Computed values

low-density amorphous InGaZnO4 (5.53 g/cm³), O atom (bonded to 1 In, 1 Ga and 2 Zn; to 1 In and 2 Ga without the defect; 2.90 Å from the defect) at interstitial H (charge -1; as a hydroxyl; nearest metals Zn at 2.4 Å, Ga at 2.5 Å, In at 2.5 Å, In at 2.8 Å and Ga at 3.2 Å) / LAK on r2SCAN geometries (remark: such values missed their lab check; a learned potential made the glass; metals trap two of the electrons, and in HSE06 such forms are almost never as stable as charge +1; includes a lasting rearrangement of the glass; the sign means little, as η is near 1) / ¹⁷O quadrupole coupling C_Q (eQV_zz/h) 1.94 MHz